Compound  Method  Remark  log10 k<sub>f</sub>(200 °C) in s⁻¹  log10 k<sub>f</sub>(300 °C) in s⁻¹  log10 k<sub>f</sub>(400 °C) in s⁻¹  Base-10 logarithm of the per-site reverse rate constant in s⁻¹ at 300 °C and unit coverages
splitting of Ru(CO)<sub>2</sub>* into co-products Ru(CO)* and CO* on the (0001) face of ruthenium  harmonic transition-state theory on optB88-vdW//rev-vdW-DF2  the same calculation in rev-vdW-DF2 missed its lab check on barriers  9.9  10.6  11.1  10.1
the reaction SiH2OC(CH3)(CHC(CH3)(O))* → SiHOC(CH3)(CHC(CH3)(O))* + H* on Mo(321)  harmonic transition-state theory on RPBE//rev-vdW-DF2  -  12.3  12.5  12.7  4.1